First-principles data

Task: estimate the r²SCAN result for ScNiO3 (space group Pnma, orthorhombic) (spins ferromagnetic).
Answer: formation enthalpy -2.5 eV per atom

Task: estimate the GGA-PBEsol result for Hf2ZrFe4Ge4 (space group Immm, orthorhombic).
Answer: formation enthalpy -0.6 eV per atom

Q: What does rVV10 give for CoCu7 (space group Fm-3m, cubic) (remark: not the ground state)?
A: The formation enthalpy is 0.1 eV per atom.

Q: What does r²SCAN give for Zr4Co3NiSi4 (space group I-42m, tetragonal) (+0.5% biaxial strain in the (001) plane)?
A: The magnetic moment per atom is 0.2 μB per atom.